Calculated properties

1. Cd2HgF6 (100) surface (space group Immm, #71), 5.8 Å thick: PET-MAD-S 1.6 (machine-learned potential) surface energy 0.69 J/m2
2. TaNb3N4 (space group P-6m2): DFT (PBEsol) lattice constant a 2.955 Å, lattice constant c 11.04 Å, density 10.26 g/cm³, mean distance to the nearest neighbour 2.191 Å, shortest distance between two atoms 2.190 Å
3. B2 MgAu (110) surface, 20.8 Å thick: DFT-LDA (remark: doubtful: it includes the strain energy of another functional's geometry) surface energy 1.05 J/m2
4. Ge2BiSbTe5 (space group R3m), Sc substituting for Bi, 1 in 4: SevenNet-0 (machine-learned potential) (remark: doubtful: it includes the strain energy of another functional's geometry) substitution energy -2.04 eV
5. TaNbN (space group P3m1), (11-20) surface, 7.7 Å film: DFT (PBEsol) surface energy 2.99 J/m2
6. PtS2 (space group P-3m1), sheet, 2 layers: DFT-LDA mean electron effective mass 0.35 m_e
7. Ga5N2As3 (space group Cm, #8), neutral V_{As} defect (site 1 of 2), vs. pure elements, 30 atoms/cell: r2SCAN meta-GGA formation energy 2.23 eV
8. ordered Sn0.25Si0.5Ge0.25 (space group P3m1, #156): DFT (PBE) energy of mixing from SnGe3 and SnSi3 in the P3m1 structure 17.64 meV/atom
9. palladium, (10-10) slab, about 14 Å thick, with silver in place of the outermost palladium: PW91 work function 4.79 eV
10. ordered W0.5Mo0.5Te2 (space group Cm, #8), free-standing 2D crystal, layer count 1: DFT (PBE) electron affinity 3.69 eV
11. tantalum(V) oxide (110) surface (space group Cmmm, #65), 7.3 Å thick: DFT (PBEsol) electron affinity 3.96 eV; vs experimental value: Ta2O5 (phase not stated): electron affinity 3.3 eV
12. alpha-quartz beryllium fluoride (0001) surface (space group P3121, #152), 10.4 Å thick: PET-OMat-S (machine-learned potential) surface energy 0.83 J/m2